Simulation summary

step NH₃* → NH₂* + H* on DMPD-precovered Ru(101̄5) (1.2 DMPD/nm²), 1.69 nm² cell, dmpd: 2,4-dimethylpentadienyl by harmonic transition-state theory on optB88-vdW//rev-vdW-DF2 (remark: the same calculation in rev-vdW-DF2 missed its lab check on clean surfaces' barriers; any barrier to entering the layer is left out) → log10 of the reactive sticking probability at 300 °C, assuming no blocking by the layer -0.3